{"formula": "tetragonal FePtCu₂", "sg": "P4mm", "xc": "HSE06", "volume [Å³/atom]": 13.2}